[PET-OMat-S (machine-learned potential)] monoclinic ordered Sn₀.₂₅Si₀.₁₂₅Ge₀.₆₂₅ (Cm): mean atomic volume = 26.4 Å^3/atom